Simulation summary

## PEt3 adsorbed on hydroxylated α-Al2O3(0001), with 15.3 bridging OH per nm², adsorbed without dissociation, 0.73/nm²
r2SCAN+rVV10 results
deformation energy of the substrate: 0.05 eV
adsorbate preparation energy: 0.01 eV
adsorbate-surface interaction energy E_int at the adsorbed geometry: -0.83 eV
nonlocal dispersion component of E_ads: -0.41 eV

## Ta(NtBu)(NEt2)3 adsorbed on hydroxylated monoclinic HfO2(-111), with 2.3 terminal OH, 2.3 bridging OH and 2.3 H2O per nm², coverage 0.57 per nm², intact
r2SCAN+rVV10 results
deformation energy of the substrate: 0.33 eV
adsorbate preparation energy: 0.20 eV
adsorbate-surface interaction energy E_int at the adsorbed geometry: -1.86 eV
nonlocal dispersion component of E_ads: -0.93 eV

## benzene adsorbed on bare TiN(100), coverage 0.86 per nm², intact
r2SCAN+rVV10 results
deformation energy of the substrate: 0.04 eV
adsorbate preparation energy: 0.00 eV
adsorbate-surface interaction energy E_int at the adsorbed geometry: -0.82 eV
nonlocal dispersion component of E_ads: -0.46 eV

## hexafluorobutadiene adsorbed on a free monolayer of MoS2, adsorbed without dissociation, 0.72/nm²
r2SCAN+rVV10 results
deformation energy of the substrate: 0.00 eV
adsorbate preparation energy: 0.06 eV
adsorbate-surface interaction energy E_int at the adsorbed geometry: -0.52 eV
nonlocal dispersion component of E_ads: -0.37 eV

## SiCl4 adsorbed on low-cristobalite SiO2(101) with a surface NH2 density of 4.9 nm⁻², adsorbed without dissociation, 0.61/nm²
r2SCAN+rVV10 results
remark: the surface is metastable, as it has a lower form
deformation energy of the substrate: 0.45 eV
adsorbate preparation energy: 1.42 eV
adsorbate-surface interaction energy E_int at the adsorbed geometry: -2.40 eV
nonlocal dispersion component of E_ads: -0.34 eV
ZPE change on adsorption: 0.01 eV
maximum harmonic frequency of the adsorbate: 534 cm⁻¹

## SiH(NMe2)3 adsorbed on Si(100)-(2×1), with one Cl on each dimer atom, adsorbed without dissociation, 0.85/nm²
r2SCAN+rVV10 results
remark: the gap nearly closes, so it's sensitive to the cell and method
deformation energy of the substrate: 0.00 eV
adsorbate preparation energy: 0.01 eV
adsorbate-surface interaction energy E_int at the adsorbed geometry: -0.51 eV
nonlocal dispersion component of E_ads: -0.37 eV

## Si2H6 on Cl-terminated Si0.5Ge0.5(100)-(2×1), with one Cl per dimer atom, adsorbed without dissociation, 0.82/nm²
r2SCAN+rVV10 results
remark: one random arrangement of the alloy; at best metastable, as a reacted form is lower in r2SCAN+rVV10
deformation energy of the substrate: 0.00 eV
adsorbate preparation energy: 0.00 eV
adsorbate-surface interaction energy E_int at the adsorbed geometry: -0.23 eV
nonlocal dispersion component of E_ads: -0.17 eV

## adsorbed AlCl3 on bare Nb(110), adsorbed without dissociation, 0.81/nm²
r2SCAN+rVV10 results
remark: at best metastable, as a reacted form is lower in r2SCAN+rVV10
deformation energy of the substrate: 0.21 eV
adsorbate preparation energy: 0.86 eV
adsorbate-surface interaction energy E_int at the adsorbed geometry: -3.77 eV
nonlocal dispersion component of E_ads: -0.45 eV
ZPE change on adsorption: 0.00 eV
maximum harmonic frequency of the adsorbate: 471 cm⁻¹

## pyridine adsorbed on bare β-Si3N4(0001), adsorbed without dissociation, 0.67/nm²
r2SCAN+rVV10 results
remark: the surface is metastable, as it has a lower form
deformation energy of the substrate: 2.21 eV
adsorbate preparation energy: 8.06 eV
adsorbate-surface interaction energy E_int at the adsorbed geometry: -15.17 eV
nonlocal dispersion component of E_ads: -0.55 eV

## CO2 on the fluorinated β-Ga2O3(010) surface carrying 2.9 terminal and 8.7 bridging F atoms per nm², adsorbed without dissociation, 0.73/nm²
r2SCAN+rVV10 results
remark: the surface is metastable, as it has a lower form
deformation energy of the substrate: 0.16 eV
adsorbate preparation energy: 0.03 eV
adsorbate-surface interaction energy E_int at the adsorbed geometry: -0.86 eV
nonlocal dispersion component of E_ads: -0.18 eV
ZPE change on adsorption: 0.04 eV
maximum harmonic frequency of the adsorbate: 2410 cm⁻¹

## EtSH adsorbed on hydroxylated wurtzite ZnO(0001), with 5.6 bridging OH per nm², adsorbed without dissociation, 0.92/nm²
r2SCAN+rVV10 results
remark: the slab has an unscreened polarization field; at best metastable, as a reacted form is lower in r2SCAN+rVV10; a bond of the surface opens
deformation energy of the substrate: 0.64 eV
adsorbate preparation energy: 0.06 eV
adsorbate-surface interaction energy E_int at the adsorbed geometry: -1.40 eV
nonlocal dispersion component of E_ads: -0.33 eV

## AsH3 on the Ge(100)-(2×1):H surface, one H on every dimer atom, adsorbed without dissociation, 0.78/nm²
r2SCAN+rVV10 results
deformation energy of the substrate: 0.00 eV
adsorbate preparation energy: 0.00 eV
adsorbate-surface interaction energy E_int at the adsorbed geometry: -0.21 eV
nonlocal dispersion component of E_ads: -0.15 eV
ZPE change on adsorption: 0.03 eV
maximum harmonic frequency of the adsorbate: 2188 cm⁻¹

## trimethylaluminum (TMA) adsorbed on clean GaAs(110), adsorbed without dissociation, 0.74/nm²
r2SCAN+rVV10 results
deformation energy of the substrate: 0.58 eV
adsorbate preparation energy: 2.40 eV
adsorbate-surface interaction energy E_int at the adsorbed geometry: -4.21 eV
nonlocal dispersion component of E_ads: -0.36 eV

## SiH3(NMe2) adsorbed on fluorinated bixbyite In2O3(111), with 3.4 bridging F per nm², coverage 0.56 per nm², intact
r2SCAN+rVV10 results
remark: at best metastable, as a reacted form is lower in r2SCAN+rVV10; a bond of the surface opens
deformation energy of the substrate: 0.38 eV
adsorbate preparation energy: 0.21 eV
adsorbate-surface interaction energy E_int at the adsorbed geometry: -1.92 eV
nonlocal dispersion component of E_ads: -0.47 eV

## adsorbed MoCl5 on bare Ir(111), adsorbed without dissociation, 0.98/nm²
r2SCAN+rVV10 results
deformation energy of the substrate: 0.38 eV
adsorbate preparation energy: 2.89 eV
adsorbate-surface interaction energy E_int at the adsorbed geometry: -7.42 eV
nonlocal dispersion component of E_ads: -1.00 eV
ZPE change on adsorption: 0.03 eV
maximum harmonic frequency of the adsorbate: 365 cm⁻¹

## SiPh(OMe)3 adsorbed on bare α-MoO3(010), coverage 0.77 per nm², intact
r2SCAN+rVV10 results
deformation energy of the substrate: 0.01 eV
adsorbate preparation energy: 0.02 eV
adsorbate-surface interaction energy E_int at the adsorbed geometry: -0.59 eV
nonlocal dispersion component of E_ads: -0.46 eV

## N2H4 adsorbate on a clean amorphous InGaZnO4 substrate, adsorbed without dissociation, 0.86/nm²
r2SCAN+rVV10 results
remark: one small patch, and a learned potential made the glass
deformation energy of the substrate: 0.47 eV
adsorbate preparation energy: 0.12 eV
adsorbate-surface interaction energy E_int at the adsorbed geometry: -2.76 eV
nonlocal dispersion component of E_ads: -0.19 eV
ZPE change on adsorption: 0.11 eV
maximum harmonic frequency of the adsorbate: 3522 cm⁻¹

## SiH2Cl2 adsorbed on bare Cu(111), coverage 1.14 per nm², intact
r2SCAN+rVV10 results
deformation energy of the substrate: 0.05 eV
adsorbate preparation energy: 1.50 eV
adsorbate-surface interaction energy E_int at the adsorbed geometry: -2.32 eV
nonlocal dispersion component of E_ads: -0.41 eV
ZPE change on adsorption: -0.06 eV
maximum harmonic frequency of the adsorbate: 1490 cm⁻¹

## AlMe3 adsorbed on bare θ-TaN(0001), ending in Ta, adsorbed without dissociation, 1.12/nm²
r2SCAN+rVV10 results
remark: the surface is metastable, as it has a lower form; at best metastable, as a reacted form is lower in r2SCAN+rVV10
deformation energy of the substrate: 0.19 eV
adsorbate preparation energy: 0.59 eV
adsorbate-surface interaction energy E_int at the adsorbed geometry: -3.37 eV
nonlocal dispersion component of E_ads: -0.57 eV

## atomic H adsorbed on hydroxylated monoclinic ZrO2(-111) (bridging OH: 4.5 nm⁻²), at an adsorbate coverage of 0.75 per square nanometre
r2SCAN+rVV10 results
remark: a bond of the surface opens
deformation energy of the substrate: 1.39 eV
adsorbate-surface interaction energy E_int at the adsorbed geometry: -2.37 eV
nonlocal dispersion component of E_ads: -0.01 eV
ZPE change on adsorption: 0.31 eV
maximum harmonic frequency of the adsorbate: 3527 cm⁻¹

## N2 on the hydroxylated (0001) surface of hexagonal La2O3 carrying 10.0 OH groups per nm², adsorbed without dissociation, 0.83/nm²
r2SCAN+rVV10 results
remark: one of several forms of this termination; the surface is metastable, as it has a lower form
deformation energy of the substrate: 0.01 eV
adsorbate preparation energy: 0.00 eV
adsorbate-surface interaction energy E_int at the adsorbed geometry: -0.23 eV
nonlocal dispersion component of E_ads: -0.14 eV
ZPE change on adsorption: 0.02 eV
maximum harmonic frequency of the adsorbate: 2412 cm⁻¹

## AlN(0001) with NH2 on three of every four top Al atoms and NH3 on the fourth, with adsorbed XeF2, adsorbed without dissociation, 1.00/nm²
r2SCAN+rVV10 results
remark: the slab has an unscreened polarization field; at best metastable, as a reacted form is lower in r2SCAN+rVV10
deformation energy of the substrate: 0.01 eV
adsorbate preparation energy: 0.00 eV
adsorbate-surface interaction energy E_int at the adsorbed geometry: -0.34 eV
nonlocal dispersion component of E_ads: -0.18 eV
ZPE change on adsorption: 0.01 eV
maximum harmonic frequency of the adsorbate: 534 cm⁻¹

## OH on rutile TiO2(110) with a chlorinated surface of 2.6 terminal and 2.6 bridging Cl per nm², adsorbed without dissociation, 0.87/nm²
r2SCAN+rVV10 results
remark: a bond of the surface opens
deformation energy of the substrate: 3.72 eV
adsorbate preparation energy: 0.00 eV
adsorbate-surface interaction energy E_int at the adsorbed geometry: -6.11 eV
nonlocal dispersion component of E_ads: -0.17 eV
ZPE change on adsorption: 0.15 eV
maximum harmonic frequency of the adsorbate: 3552 cm⁻¹